Simulation summary

Compound; Space group; Theory; Modulus of rigidity (G) [GPa]; Elastic modulus (E) [GPa]
orthorhombic Ag2S4SiSr; I222; r²SCAN; 20; 52